Crystal, Symmetry, Method, E_form [eV atom⁻¹]
Ba2 O4 V1, "P2_1/c, no. 14", r2SCAN+U, -3.0